Compound, System, Functional, Remark, Stable charge across the gap of GaAs [e]
As dangling bond (backed by three Ga) with added H near the interface of HfO2 on GaAs(110), "0.9 Å below interface 1 on the GaAs side, top HfO2/GaAs(110) interface", r2SCAN, one site in one model; shallow levels aren't counted; a lower structure may be missing, 0.00
As dangling bond (backed by two Ga) with added H near the interface of Al2O3 on As-terminated GaAs(001), "interface 1 (Al2O3 on the upper As-terminated GaAs(001) face), 0.7 Å into the GaAs", HISS, one site in one model; shallow levels aren't counted; a lower structure may be missing, 0.00